Calculated properties

With GGA-PBE, we obtain for ScAlP2 (space group R3m, rhombohedral) an atomic volume of 23.4 Å^3/atom.